Calculations on the barium cobalt gold nitride Ba2CoAuN (space group P4/mmm, tetragonal) with MS0 yield a DOS within ~0.2 eV of EF of 0.444 states/eV per atom.

With DFT (LDA), we obtain for GaB3P2Sb2 (space group Amm2, orthorhombic) a DOS within ~0.2 eV of EF of 0.136 states/eV per atom.

With r2SCAN+rVV10, we obtain for the titanium tantalum sulfide Ti2TaS6 (space group C2/m, monoclinic) a DOS within ~0.2 eV of EF of 0.387 states/eV per atom.

Calculations on Mo3CAs (space group Cmcm, orthorhombic) ((001) biaxial strain, ε = +1%) with r2SCAN+SOC yield a DOS within ~0.2 eV of EF of 0.739 states/eV per atom, a total energy per atom referenced to zero strain of 2.744 meV atom⁻¹ and a ⟨σ∥⟩ (tension positive) of 3.134 GPa.

With DFT-r2SCAN, we obtain for the Cr-Co-Ir compound Cr2Co3Ir3 (space group Fmmm, orthorhombic) (ε_[100] = +0.75%, uniaxial) (remark: doubtful) a DOS within ~0.2 eV of EF of 0.747 states/eV per atom, a spin polarisation of the electronic states near the Fermi level of -47.67 % and a max. atomic spin moment ms of 2.711 Bohr magnetons.

With optB86b-vdW, we obtain for the indium palladium telluride InPd6Te (space group P4/mmm, tetragonal) (ε_[110] = +1%, uniaxial) a DOS within ~0.2 eV of EF of 0.527 states/eV per atom.

Calculations on the Y-Pt-Al compound Y4PtAl3 (space group Pmm2, orthorhombic) with DFT-PBEsol yield a DOS within ~0.2 eV of EF of 0.835 states/eV per atom.

Calculations on infinite-layer CuSrO2 (space group P4/mmm, tetragonal) with optB88-vdW yield a DOS within ~0.2 eV of EF of 0.174 states/eV per atom and a mean Fermi velocity ⟨vF⟩ of 6.911 10⁵ m/s.

With DFT-r2SCAN, we obtain for the titanium tin tantalum sulfide TiSnTaS6 (space group R3, rhombohedral) ((0001) biaxial strain, ε = +1.6%) a DOS within ~0.2 eV of EF of 0.204 states/eV per atom.

Calculations on Sr3LaAg4 (space group R-3m) with GAM yield a DOS within ~0.2 eV of EF of 0.961 states/eV per atom.

Calculations on the Hf-Ru-Rh compound Hf3RuRh2 (space group P4/mmm, tetragonal) (under an applied pressure of 12 GPa) with mBEEF yield a DOS within ~0.2 eV of EF of 0.677 states/eV per atom.

With mBEEF, we obtain for the Pu-Os-Sn compound PuOs2Sn2 (space group I4/mmm, tetragonal) a DOS within ~0.2 eV of EF of 1.647 states/eV per atom, a spin polarisation of the electronic states near the Fermi level of 55.64 % and a max. atomic spin moment ms of 5.449 Bohr magnetons.

With AM05, we obtain for the lithium titanium oxide LiTi3O6 (space group Cm, monoclinic) a DOS within ~0.2 eV of EF of 0.557 states/eV per atom, a spin polarisation of the electronic states near the Fermi level of 49.14 % and a max. atomic spin moment ms of 0.377 Bohr magnetons.

With HISS, we obtain for VNi3 (space group P63/mmc) a DOS within ~0.2 eV of EF of 0.501 states/eV per atom.

With DFT-r2SCAN, we obtain for the manganese zinc germanide Mn3ZnGe2 (space group P6/mmm, hexagonal) a DOS within ~0.2 eV of EF of 0.400 states/eV per atom, a spin polarisation of the electronic states near the Fermi level of -4.26 % and a max. atomic spin moment ms of 2.990 Bohr magnetons.

With HSE03, we obtain for the La-Zn-Al-Ga compound LaZnAl2Ga (space group I4mm, tetragonal) a DOS within ~0.2 eV of EF of 0.200 states/eV per atom.

With DFT (LDA), we obtain for the calcium nickel oxide CaNiO2 (space group P4/mmm, tetragonal) (under an applied pressure of 8 GPa) a DOS within ~0.2 eV of EF of 0.660 states/eV per atom.

With vdW-DF2, we obtain for NiCo6Ge (space group P-6m2) (+1.5% biaxial strain in the (0001) plane, other dimensions held) a DOS within ~0.2 eV of EF of 1.332 states/eV per atom, a spin polarisation of the electronic states near the Fermi level of -71.66 %, a max. atomic spin moment ms of 1.520 Bohr magnetons, a total energy per atom referenced to zero strain of 6.106 meV atom⁻¹ and a ⟨σ∥⟩ (tension positive) of 5.144 GPa.

Calculations on the Hf-Ni-Al compound HfNi2Al5 (space group I4/mmm, tetragonal) with r2SCAN+rVV10 yield a DOS within ~0.2 eV of EF of 0.287 states/eV per atom.

With DFT-r2SCAN, we obtain for the Mn-Pt-Co compound MnPt3Co2 (space group Pm, monoclinic) (keeping the MnFe3Co2 lattice) a DOS within ~0.2 eV of EF of 0.598 states/eV per atom, a spin polarisation of the electronic states near the Fermi level of -32.80 % and a max. atomic spin moment ms of 3.441 Bohr magnetons.

Calculations on the manganese silver indium telluride MnAgIn2Te4 (space group I-42m, tetragonal) ((001) biaxial strain, ε = +1.5%) with DFT (LDA) yield a DOS within ~0.2 eV of EF of 0.358 states/eV per atom, a spin polarisation of the electronic states near the Fermi level of -66.84 % and a max. atomic spin moment ms of 4.318 Bohr magnetons.

Calculations on the Au-Al compound AuAl (space group P21/m, monoclinic) (+1.5% [001] uniaxial strain, lateral dimensions fixed) with optB88-vdW yield a DOS within ~0.2 eV of EF of 0.241 states/eV per atom.

Calculations on Hf3InP (space group Cmcm) (+2.4% uniaxial strain along [010]) with v2-sregTM yield a DOS within ~0.2 eV of EF of 0.702 states/eV per atom.

Calculations on ZnCuAgY3Al3 (space group P-6, hexagonal) with optB88-vdW yield a DOS within ~0.2 eV of EF of 0.554 states/eV per atom.

Calculations on Co3Ni (space group R-3m) (+3% biaxial strain in the (0001) plane, other dimensions held) with AM05 yield a DOS within ~0.2 eV of EF of 1.194 states/eV per atom, a mean Fermi velocity ⟨vF⟩ of 2.817 10⁵ m/s, a spin polarisation of the electronic states near the Fermi level of -73.07 %, a max. atomic spin moment ms of 1.654 Bohr magnetons, a total energy per atom referenced to zero strain of 33.90 meV atom⁻¹ and a ⟨σ∥⟩ (tension positive) of 16.03 GPa.

Calculations on SrInAs (space group P-6m2) with DFT-HSE06 yield a DOS within ~0.2 eV of EF of 0.341 states/eV per atom and a mean Fermi velocity ⟨vF⟩ of 6.268 10⁵ m/s.

With DFT-PBEsol, we obtain for Sc3AsSeS (space group Imm2, orthorhombic) a DOS within ~0.2 eV of EF of 0.444 states/eV per atom, a VRH shear modulus G of 57.22 GPa, an isotropic Young's modulus in the Voigt–Reuss–Hill (VRH) scheme of 143.2 GPa, a Poisson's ratio (Hill) of 0.252, an isotropic aggregate VP of 6.050 km s⁻¹ and a polycrystalline shear wave velocity of 3.485 km s⁻¹.

With DFT-PBEsol, we obtain for the Hf-Ti-Al compound Hf4TiAl3 (space group Fmmm, orthorhombic) ((001) biaxial strain, ε = +1.5%) a DOS within ~0.2 eV of EF of 1.016 states/eV per atom, a total energy per atom referenced to zero strain of 3.600 meV atom⁻¹ and a ⟨σ∥⟩ (tension positive) of 2.397 GPa.

Measurements on FeGe (P6/mmm) find an ordered moment of 1.7 μB (hexagonal, for Fe, neutron diffraction). With DFT-r2SCAN, we obtain for hexagonal FeGe (space group P6/mmm) a DOS within ~0.2 eV of EF of 0.527 states/eV per atom, a spin polarisation of the electronic states near the Fermi level of 0.86 % and a max. atomic spin moment ms of 2.367 Bohr magnetons.

Calculations on the V-Ni compound V7Ni (space group Im-3m, cubic) with r2SCAN+rVV10 yield a DOS within ~0.2 eV of EF of 1.220 states/eV per atom.

With DFT-PBEsol, we obtain for the lead tin zinc telluride PbSn2ZnTe4 (space group P4mm, tetragonal) (under an applied pressure of 2 GPa) a DOS within ~0.2 eV of EF of 0.239 states/eV per atom.

Calculations on the zirconium gallium nitride Zr3GaN (space group Cmcm, orthorhombic) (ε_[001] = -2%, uniaxial) with DFT-r2SCAN yield a DOS within ~0.2 eV of EF of 0.546 states/eV per atom, a total energy per atom referenced to zero strain of 5.374 meV atom⁻¹ and a σ (uniaxial, tension positive) of -4.997 GPa.